| Compound | Symmetry | Theory | Fermi-level density of states [per eV per atom] |
|---|---|---|---|
| Ba$_2$AgAu$_4$Zn$_3$ | P$\bar{4}$m2 | r2SCAN meta-GGA | 0.41 |
| La$_3$Mg$_2$Ag | Cmmm | r2SCAN meta-GGA | 0.78 |
| Sr$_2$Al$_3$ | Fdd2 | r2SCAN meta-GGA | 0.65 |
| Mg$_6$Rh | Cmcm | r2SCAN meta-GGA | 0.43 |
| Sc$_2$Ti$_3$Si$_4$ | P2$_1$/c | r2SCAN meta-GGA | 0.70 |
| Nb$_2$MoSe$_4$S$_2$ | R3m | r2SCAN+rVV10 | 0.057 |
| NdMn$_2$Si$_2$ | I4/mmm | r2SCAN meta-GGA | 0.63 |
| BiAs | Fm$\bar{3}$m | r2SCAN+rVV10 | 0.038 |
| Sc$_4$GeBiSe$_2$ | P2/m | r2SCAN meta-GGA | 0.30 |
| Sr2Eu2SnF10 | I4/mmm | r2SCAN meta-GGA | 0.22 |
| Ta4W2Ga3C3 | C2/c | r2SCAN meta-GGA | 0.36 |
| ScCoSn$_3$ | Cmmm | r2SCAN meta-GGA | 0.49 |